Calculated properties

crystal; system; theory; remark; result
cubic gallium arsenide; gold at an interstitial site (Auᵢ), net spin 1 μB at charge 0 and 0 μB at charge -1, in a metastable form at charge -1; r2SCAN; "one charge is never the lowest (negative U); such energies were too low in their lab check"; "vertical optical transition energy for electron ionization at q = -1 0.39 eV; vertical photoluminescence energy for hole capture at charge -1 0.57 eV"
alpha-alumina; tantalum dopant on an aluminum site (TaAl), net spin 1 μB at charge -3 and 0 μB at charge -4, in a metastable form at charge -4; HSE06; "one charge is never the lowest (negative U); such energies were too low in their lab check"; "vertical optical transition energy for electron ionization at q = -4 1.25 eV; vertical photoluminescence energy for hole capture at charge -4 6.87 eV"